Computed values

tetragonal scheelite BiVO4 [I41/a], Hf substituting for Bi, 1 in 4 by HSE → calculated gap between filled and empty levels 1.841 eV, net spin moment of the cell 1 μB, largest spin moment on one atom 0.727 μB
luzonite-type In0.25Ga0.75As, As-site Si (Si_As), 12.5% Si by GGA-PBE → calculated gap between filled and empty levels 0.000 eV
titanium nickel aluminum antimonide (Ti2Ni2AlSb) [R3m], neutral Al vacancy (V_Al), 24-atom cell by GGA-PBEsol → calculated gap between filled and empty levels 0.000 eV
TiSiC2 [P63mc], neutral C vacancy (V_C) (next to 1 Si and 3 Ti), 32-atom cell by HSE → calculated gap between filled and empty levels 0.000 eV, largest spin moment on one atom 0.475 μB
ordered Si2.5Ge0.5N4 [Pm], N-site C (C_N) (site 2 of 8), 1 in 16 by r²SCAN0 → calculated gap between filled and empty levels 3.375 eV, net spin moment of the cell 1 μB, largest spin moment on one atom 0.406 μB
Al2NP [R3m], neutral antisite P on the Al sublattice (P_Al) (4-fold site), 28-atom cell by PBEsol+D3(BJ) → calculated gap between filled and empty levels 0.000 eV
InGa5P5As [P3m1], neutral antisite Ga on the As sublattice (Ga_As), 48-atom cell by PBE+D3(BJ) → calculated gap between filled and empty levels 0.000 eV
hexagonal-diamond Ge [P63/mmc], neutral Ge vacancy, under +1.2% of biaxial strain in the (0001) plane, 36-atom cell by GFN1-xTB (tight binding) → calculated gap between filled and empty levels 0.000 eV